Simulation summary

Q: What does SOGGA give for strontium indium nitride (Sr4In2N) (#141)?
A: The mean density of states in a window of roughly ±0.4 eV centred on EF is 0.454 states/eV per atom.

Q: What does DFT-r2SCAN give for zirconium titanium tungsten nitride (Zr2TiWN4) (#12) (biaxial ε∥ = -0.5%, (100) plane)?
A: The calculated band gap is 0.0 eV.